Computed values

formula; space group; case; theory; γ_surf [J/m2]
rhombohedral Pb3CdTe4; R-3m; (11-20)-oriented surface, 4.5-Å-thick slab; DFT-PBEsol; 0.22